Crystal, Method, Remark, Bond dissociation energy at 0 K [eV]
gas-phase dissociation Al(MeCp)Me → Al(MeCp) + CH3, B2GP-PLYP-D3(BJ)//ωB97X-D3(BJ), not checked against measurements, 1.00
reaction FeBr2(g) → FeBr(g) + Br(g), r2SCAN-D4//ωB97X-D3(BJ), not checked against measurements; a ground state's spin is unsure, 4.15
the gas-phase dissociation ZnCl2(SMe2) → ZnCl2 + Me2S, ωB97M-V//ωB97X-D3(BJ), not checked against measurements, 0.75
gas-phase dissociation V(NEtMe)4 → V(NEtMe)3 + NEtMe, B2GP-PLYP-D3(BJ)//ωB97X-D3(BJ), not checked against measurements, 3.27
gas-phase dissociation Cu(PMe3) → Cu + PMe3, PBE0-D3(BJ)//ωB97X-D3(BJ), not checked against measurements, 0.87
reaction SiHClBrI(g) → SiHBrI(g) + Cl(g), ωB97M-V//ωB97X-D3(BJ), not checked against measurements, 4.60
gas-phase dissociation ReMe3 → ReMe2 + CH3, r2SCAN-D4//ωB97X-D3(BJ), not checked against measurements, 2.79
the gas-phase dissociation GeH3(OH) → GeH2(OH) + H, r2SCAN-D4//ωB97X-D3(BJ), not checked against measurements, 3.37